Computed values

formula & space group & system & functional & remark & result \\
\hline
RbBa4Bi3O & I4/mcm & - & G0W0 from r2SCAN (with r2SCAN's spin-orbit coupling added) & - & smallest direct bandgap in single-shot GW (G₀W₀) with spin–orbit effects 1.58 eV; calculated G₀W₀+SOC gap difference Eg(direct) − Eg(fundamental) 0.08 eV \\
Rh2InSn2 & P-3m1 & - & r2SCAN & - & atomic volume 19.4 Å^3/atom \\
BaZnGe & P63/mmc & - & r2SCAN & - & hyperbolic bandwidth 0.00 eV; C*ab 9; L* 69; a* 7; b* color value (+ yellow, − blue) 6; minimum plasma energy over polarizations 1.14 eV \\
CaGa3 & Pm-3m & compare: mixture & LDA against the same mixture & - & LDA energy relative to the mixture of competing phases 126 meV per atom \\
RhTe3 & C2/m & - & r2SCAN+D4 & - & spin polarization P of the electric current (P < 0 for minority spin) 0.0 %; root-mean-square Fermi speed ⟨v_F²⟩^(1/2) 4.73 10⁵ m/s; lowest intraband plasma frequency over all polarization directions 1.40 eV; largest principal value of ωp 3.37 eV; ρλ 34.0 10⁻¹⁶ Ω m²; resistivity × electron MFP, best axis 23.5 10⁻¹⁶ Ω m² \\
LiNbMoO6 & R3, no. 146 & - & r2SCAN & - & atomic volume 11.8 Å^3/atom \\
AgNbBr3Cl3 & C2, no. 5 & - & r2SCAN+rVV10 & - & density ρ 3.97 g/cm³; decomposition energy ΔEd (compound minus competing phases) 29 meV per atom; cohesive energy 3.38 eV/atom \\
Sr2H2IBr & P21/m & - & r2SCAN+rVV10 & - & atomic volume 23.5 Å^3/atom \\
Li6Mg5In4Cl20 & I4/mmm & - & r2SCAN+rVV10 & - & ΔEf -1.89 eV/atom \\
SnCl3 & P312 & - & r2SCAN+rVV10 & - & maximum zone-center phonon frequency (no LO–TO splitting) 297 cm^-1; position of the strongest Raman peak between 150 and 450 cm⁻¹ 297 cm^-1; differential Raman cross-section per unit volume of the most intense peak between 150 and 450 cm⁻¹ 6174.9 10⁻⁹ per cm and steradian; total Raman scattering efficiency in the 150–450 cm⁻¹ range (excluding LO modes) 8756.2 10⁻⁹ per cm and steradian; integrated intensity of the strongest Raman peak between 150 and 450 cm⁻¹ relative to the total above 50 cm⁻¹ (LO modes excluded) 53 % \\
SrCaNi2P2 & P63/mmc, no. 194 & - & r2SCAN & - & net magnetization 0.00 Bohr magnetons per atom \\
Li4Mg3O & P-3m1, no. 164 & - & r2SCAN & - & ΔEf -0.64 eV/atom \\
Cs2NaSbSe4 & I-42m & - & r2SCAN+rVV10 & - & frequency of the lowest Γ-point optical mode 39 cm^-1; highest zone-centre vibrational frequency including the LO shift 259 cm^-1; average frequency ω_avg of the polar lattice vibrations 71 cm^-1 \\
RaAuO2 & P4/mmm, no. 123 & - & r2SCAN+rVV10 & - & density ρ 10.65 g/cm³; decomposition energy ΔEd (compound minus competing phases) 89 meV per atom; cohesive energy 4.31 eV/atom; density of states at the Fermi energy 0.11 per eV per atom \\
PtGeSe & Pca21, no. 29 & - & r2SCAN & without LO-TO splitting & top zone-centre optical mode 260 cm^-1 \\
α-Pb3V2O8 & C2 & - & HSE06 & - & calculated Eg^dir 4.08 eV \\